Simulation summary

DFT-PBEsol predicts that Pt₃IrAl₄ (space group R3, no. 146) (+1% strain applied along the [0001] axis) has a mean transverse strain of -0.341 %. DFT-PBEsol predicts that HfZr3O8 (space group Pm) has a mean distance from the Zr site to its 5 nearest neighbours of 2.037 Å.